Computed values

C4Cl4S3 (space group P-1), at 3 GPa | r²SCAN+D3(BJ) | hole mass (harmonic mean over directions): 3.184 m_e
Cd3Hg2Se2Te3 (space group Cm) | DFT (PBEsol) (remark: doubtful: it relaxed to a cell whose proportions differ from the given one's by over 8%) | volume: 32.0 Å³/atom
SmIr3B (space group Pm-3m) | PET-OMat-S (machine-learned potential) | volume: 15.5 Å³/atom
tetragonal intermetallic BaCu₂Ga₂ (space group P4/nmm) | r2SCAN meta-GGA (remark: without LO-TO splitting) | highest zone-center phonon: 221 cm-1